Mg4Pt15Sn (space group P4/mmm) by r²SCAN -> colour CIELAB (L*) 84, colour CIELAB (a*) -2, colour CIELAB (b*) 0.00, colour CIELAB (C*) 2
K3AgMn2Br8 (space group P-3m1, No. 164) by r²SCAN+U+rVV10 -> electron mass (in the ab plane) 0.44 m_e, electron mass (along c) 0.56 m_e
MoPt12In3 (space group P4/mmm, No. 123) by r²SCAN -> states at the Fermi level per eV per atom of its element (Mo 4d) 0.91, states at the Fermi level per eV per atom of its element (Pt 5d) 0.59, states at the Fermi level per eV per atom of its element (In 5s) 0.058, states at the Fermi level per eV per atom of its element (In 5p) 0.070
C18H18CoN4O6 (space group P-1, No. 2) by r²SCAN+rVV10 -> mean electron effective mass 4.40 electron masses
Pt(NH3)2(NO2)2 (space group C2/m) by r²SCAN+rVV10 shifted to the HSE06 gap -> refractive index at 589 nm (at 37° from a) 1.61, refractive index at 589 nm (at 44° from c) 1.99, refractive index at 589 nm (along b) 1.99 [lab value: Pt(NH3)2(NO2)2 (phase not stated): refractive index = 1.779 (single crystal, at 589 nm, middle principal value, trans isomer)]
Sn5AsP4 (space group Immm, No. 71) by r²SCAN -> resistivity times mean free path along worst axis 10.6 ×10⁻¹⁶ Ω m²
Ag4AuSe2 (space group Cc) by r²SCAN -> formation energy -0.03 eV per atom
Y2RhPd (space group P4/mmm, No. 123) by r²SCAN -> electrons per atom (filled shells, Y 4d) 2.0, band centre from the Fermi level (filled shells, Y 4d) -2.56 eV, electrons per atom (filled shells, Rh 4d) 8.4, band centre from the Fermi level (filled shells, Rh 4d) -2.48 eV, electrons per atom (filled shells, Pd 4d) 9.3, band centre from the Fermi level (filled shells, Pd 4d) -3.55 eV